With hybrid DFT (HSE06), we obtain for a neutral Rh vacancy (VRh) (next to 3 Rh and 5 Zn) in Zn$_5$Rh$_5$Sr$_2$ [Pmmm] (24-atom cell) a density of states within about 0.4 eV of the Fermi energy of 0.372 states/eV per atom.
Calculations on the (110) face of InFeSc$_2$ [P4/mmm] (9.0 Å film) with DFT (PBEsol) (remark: doubtful) yield a work function φ of 4.04 eV.
Calculations on Zr4NiS8 [C2/m] with PET-OMat-S (machine-learned potential) yield an E$_{form}$ of -1.41 eV per atom.
With DFT (r2SCAN), we obtain for Ti$_5$Sb$_3$ [P6$_3$/mcm] a density of states within about 0.4 eV of the Fermi energy of 0.752 states/eV per atom, a spin polarization near the Fermi level of 13.18 % and a largest atomic spin magnetic moment of 0.526 Bohr magnetons.